DFT results

MoP (P6₃/mmc, No. 194), (11-20) surface, film 6.4 angstroms in thickness by GGA-PBEsol -> mean distance to the nearest neighbour 2.361 Å, distance between the film's outermost nuclei 5.119 Å, shortest distance between two atoms 2.304 Å
Mo (Im-3m), (110) surface, 6.7 Å film by r2SCAN meta-GGA -> mean distance to the nearest neighbour 2.662 Å, distance between the film's outermost nuclei 4.291 Å, shortest distance between two atoms 2.662 Å
C₂N₂Nb₃V (P-6m2, No. 187), (11-20) surface, film 7.3 angstroms in thickness by GGA-PBE -> mean distance to the nearest neighbour 2.038 Å, distance between the film's outermost nuclei 5.812 Å, shortest distance between two atoms 1.986 Å
Ge₂Mg₆Si (Immm, No. 71), (100) surface, film 9.1 angstroms in thickness by GGA-PBE -> mean distance to the nearest neighbour 2.721 Å, distance between the film's outermost nuclei 6.905 Å, shortest distance between two atoms 2.684 Å
Al₂Ga₃P₅ (Cm, No. 8), (010) surface, film 5.7 angstroms in thickness by DFT-LDA -> mean distance to the nearest neighbour 2.319 Å, distance between the film's outermost nuclei 4.237 Å, shortest distance between two atoms 2.298 Å
Hf₄N₅Zr (Immm, No. 71), (010) surface, film 4.5 angstroms in thickness by GGA-PBE -> mean distance to the nearest neighbour 2.223 Å, distance between the film's outermost nuclei 2.452 Å, shortest distance between two atoms 2.183 Å
Al₂As₅Ga₂In (I-4m2, No. 119), (100) surface, film 4.1 angstroms in thickness by GGA-PBEsol -> mean distance to the nearest neighbour 2.423 Å, distance between the film's outermost nuclei 3.149 Å, shortest distance between two atoms 2.393 Å
V3B2 (P4/mbm), (100) surface, 11.5 Å film by GGA-PBE -> mean distance to the nearest neighbour 2.047 Å, distance between the film's outermost nuclei 10.33 Å, shortest distance between two atoms 1.726 Å